AM05 predicts that a sheet of PbS has an ionization potential of 4.36 eV.